Computed values

We ran GFN1-xTB (tight binding) on 14H-silicon carbide (+0.8% uniaxial strain along [1-100]) (remark: doubtful) and found that its effective mass of electrons is 0.62 m₀. Measurements on unstrained SiC (phase not stated) find an electron mass of 0.6 m_e.